G0W0@ωB97X-D3(BJ)//ωB97X-D3(BJ) run on gaseous BF3(NCMe), name: (acetonitrile)trifluoroboron (remark: not checked against measurements) finished: IE of occupied level 11, numbered from the top with degenerate levels merged = 26.4 eV, IE of occupied level 12, numbered from the top with degenerate levels merged = 30.7 eV, IE of occupied level 13, numbered from the top with degenerate levels merged = 36.3 eV, IE of occupied level 14, numbered from the top with degenerate levels merged = 37.4 eV